Computed values

A vacancy of Hf in monoclinic HfO2 (P21/c) (net spin 0 μB at charge 0 and 1 μB at charge -1) was studied in DD-r2SCAN (remark: a lower electronic state was found; the carrier changes its orbital on the way; one vibration describes it poorly; from an extrapolated curve; such barriers missed their lab check, and real ones can be far lower), where its classical electron capture barrier at charge 0 from the configuration coordinate diagram equals 0.00 eV. Within HSE06, the C_i defect in β-Si3N4 (P63/m) (net spin 1 μB at charge -1 and 0 μB at charge -2, in a metastable form at charge -2) (remark: one vibration describes it poorly; from an extrapolated curve; such barriers missed their lab check, and real ones can be far lower) is found to have a classical barrier for hole capture at charge state -2 (configuration-coordinate diagram) of 1.57 eV.